r2SCAN+rVV10 shifted to the HSE06 gap predicts that K6O2S (C2/m) has an index of refraction along b at a wavelength of 589 nm of 1.89, a refractive index at 589 nm nearly normal to the bc plane of 1.94 and a refractive index (589 nm, 7° from c) of 1.96. r²SCAN gives tetragonal V₄AlSn (P4/mmm) an average Bader volume of V of 13.8 Å3, an average Bader volume of Al of 15.0 Å3 and an average Bader volume of Sn of 21.9 Å3. r2SCAN+rVV10 gives triclinic C₁₅H₁₇FN₂O₂ (P1̄) a principal EFG component V_zz at the F site of 27.8 ×10²¹ V/m² and a F-site field-gradient asymmetry parameter of 0.15. r²SCAN gives orthorhombic MnCo₅ (Cmmm) an average Bader volume of Mn of 10.7 Å3 and an average Bader volume of Co of 11.4 Å3. r²SCAN predicts that monoclinic Th₂TaVN₆ (P2₁/c) has a calculated band gap of 0.1 eV. r²SCAN predicts that orthorhombic NdRhZn (Pnma) has a shortest Rh–Zn bond length of 2.62 angstrom and a shortest Nd–Rh bond length of 2.85 angstrom. r2SCAN+U predicts that PbCrO3 (Pm-3m) has an interband ε_2 at 3 eV of 4.1 and an interband ε_2 at 5 eV of 10. r²SCAN gives orthorhombic Sc₂Ni₃Si₄ (Cmce) an average Bader charge of Sc of 1.52 e, an average Bader charge of Ni of -0.72 e and an average Bader charge of Si of -0.22 e.